Simulation summary

Q: What does PET-OMat-S (machine-learned potential) give for CoPt2Pd (P4/mmm) (remark: without LO-TO splitting)?
A: The maximum zone-center phonon frequency (no LO-TO splitting) is 234 cm-1.

Task: estimate the PET-OMat-S (machine-learned potential) result for Sc2CrAu9 (P4/mmm, No. 123) (remark: without LO-TO splitting).
Answer: maximum zone-center phonon frequency (no LO-TO splitting) 193 cm-1